With PBEsol+DMFT, we obtain for CuAl2O4 [I41/amd] a largest screened d-shell local moment in the paramagnetic phase of 0.946 Bohr magnetons and a largest instantaneous d-shell magnetic moment of 0.975 Bohr magnetons.

Calculations on monoclinic NbWO5 [C2/c] with PBEsol+DMFT yield a largest screened d-shell local moment in the paramagnetic phase of 0.087 Bohr magnetons, a largest instantaneous d-shell magnetic moment of 1.395 Bohr magnetons and a quasi-particle mass in units of the bare band mass of 1.026.